Computed values

A neutral Ni vacancy in ThNiSn [F-43m] (Ni-rich) was studied in r²SCAN, where its defect formation enthalpy ΔHf equals 1.1 eV.
Zn47Cr15Zr2N64 [Cm] (compare: mixture) was studied in PBEsol against the same mixture relaxed again, where its PBEsol energy relative to the mixture of competing phases equals 20 meV/atom.
Within r2SCAN+rVV10, La2IrAs2 [P63/mmc] is found to have a ΔHf of -1.4 eV per atom.
In the lab, TlInSe2 (I4/mcm) shows a band gap of 1.22 eV (single crystal, 300 K, indirect). TlInSe2 (thallium indium diselenide) [I-42d] was studied in DD-r2SCANH with spin-orbit coupling, where its computed energy band gap equals 2.4 eV.
Within r2SCAN+rVV10, BaHgTe2 [I4/mcm] is found to have a ΔHf of -1.1 eV per atom.
Within r²SCAN, a La7Tl(100) slab [Fm-3m] (remark: on the La side of (100), next to La) is found to have a dissociative adsorption barrier of gas-phase CH4 (r2SCAN) of 0.72 eV, a r2SCAN transition-state energy for CH4 dissociation of 0.72 eV and a r2SCAN dissociative adsorption energy of CH4 (adjacent fragments) of -0.78 eV.
In3AsSe3 [Pm] was studied in r2SCAN+rVV10, where its net spin moment equals 0.0 μB/atom.
Y18MgMo5O36 [P3] was studied in r2SCAN+U, where its average volume per atom equals 14 A^3/atom.
Within r²SCAN, KInO2 [Pbca] is found to have a bulk modulus B of 41 GPa.
BaHfSi3O9 [P-6c2] was studied in r²SCAN, where its self-trapping energy for holes equals 0.79 eV and its energy of the self-trapped hole level above the valence band maximum equals 2.19 eV.
KBaLaSiO5 [Ima2] was studied in r2SCAN+U, at the ground state's structure, where its estimated energy separation from the Ce³⁺ 5d state to the conduction band minimum equals 0.55 eV.
LiBC8 [C2/m] was studied in r²SCAN, where its bulk modulus B equals 133 GPa.
W3Ni4Pt2 [P21/m] was studied in r²SCAN, where its ρ_calc equals 16.37 g/cc, its formation energy with respect to competing phases equals 61 meV/atom, its cohesive energy per atom equals 6.10 eV per atom and its DOS at the Fermi level equals 0.70 per eV per atom.
Within an estimate of Ce³⁺'s light (r2SCAN+U ΔSCF and a learned potential's force constants, scaled to measurement), Li8Sr3Ca3CuP3N12 [P21] is found to have an estimated Ce³⁺ 5d→4f emission energy of 1.26 eV.
Na2Sr3LaCuZn4Si5 [R3m] was studied in r2SCAN+rVV10, where its ρ_calc equals 4.24 g/cc, its formation energy with respect to competing phases equals 43 meV/atom, its cohesive energy per atom equals 3.39 eV per atom and its DOS at the Fermi level equals 0.24 per eV per atom.
Within r²SCAN, the (0001) surface of Ru3Pt2 [P63/mmc] is found to have a surface energy σ of 1.2 J m⁻².